Li<sub>2</sub>Tl<sub>2</sub>Sn<sub>7</sub>Se<sub>9</sub> in Imm2, No. 44 was studied in r2SCAN+rVV10, where its volume equals 26.3 A^3/atom.